Calculated properties

NbV₂Sb (space group Ama2) | PET-MAD-S 1.6 (machine-learned potential) | bulk modulus: 154 GPa